gaseous SeH(NEt2), name: (diethylamido)hydridoselenium / ωB97M-V//ωB97X-D3(BJ) / contribution of selenium 4p atomic orbitals to the molecular orbital holding the excess electron in the dissociated anion: 94 % / root-mean-square (RMS) radius of the attached electron's orbital in the fragmented anion: 1.7 Å